Computed values

r²SCAN+rVV10 predicts that BaIn2P2 in R-3m has a formation energy per atom of -0.76 eV atom⁻¹.

r2SCAN meta-GGA predicts that BaPd2In2Ga intermetallic in P4/mmm, tetragonal has a formation energy per atom of -0.58 eV atom⁻¹.

r²SCAN+rVV10 gives the calcium silver telluride CaAg3Te3 in R-3, rhombohedral a formation energy per atom of -0.53 eV atom⁻¹.

r²SCAN+U+rVV10 gives ordered VBr0.5Cl1.5 in C2/m, monoclinic a formation energy per atom of -1.51 eV atom⁻¹.

r2SCAN meta-GGA gives AuZn2 intermetallic in I4/mmm, tetragonal a formation energy per atom of -0.17 eV atom⁻¹.

r2SCAN meta-GGA predicts that the lithium silver plutonium chloride Li2AgPuCl6 in R3, rhombohedral has a formation energy per atom of -1.91 eV atom⁻¹.

r²SCAN+rVV10 predicts that zinc-blende ZnPo has a formation energy per atom of -0.27 eV atom⁻¹.

r²SCAN+U gives MnRhPuO6 in C2/c a formation energy per atom of -2.03 eV atom⁻¹.

r²SCAN+rVV10 gives RbCuPuTe2Se in P21/m a formation energy per atom of -1.10 eV atom⁻¹.

r²SCAN+rVV10 gives C35H33NO4S in P1, triclinic a formation energy per atom of -0.10 eV atom⁻¹.

r2SCAN meta-GGA predicts that Y5Os4Ge10 in P4/mbm has a formation energy per atom of -0.60 eV atom⁻¹.

r2SCAN meta-GGA gives Er(BH4)3 in Fm-3c a formation energy per atom of -0.34 eV atom⁻¹.